When the gas-phase dissociative ionization e⁻ + SiMe2(nBu) → SiMe(nBu) + CH3⁺ + 2 e⁻ is calculated with B2GP-PLYP-D3(BJ)//ωB97X-D3(BJ) (remark: not checked against measurements), the thermochemical threshold energy at 0 K is 12.49 eV.
We ran PBE0-D3(BJ)//ωB97X-D3(BJ) on HNO⁺ formation from gas-phase H₂NO (e⁻ + H₂NO → HNO⁺ + H + 2e⁻) (remark: not checked against measurements) and found that its thermochemical threshold energy at 0 K is 12.95 eV.